Computed values

We ran DFT (r2SCAN) on YScTa2O8 (C2, #5) and found that its hole effective mass mh* harmonically averaged over directions is 2.069 m_e.
When ordered Ba0.5Sr0.5HfO3 (Fm-3m, #225) is calculated with optB88-vdW (remark: without LO-TO splitting), the highest-frequency Γ mode without LO–TO splitting is 832 1/cm.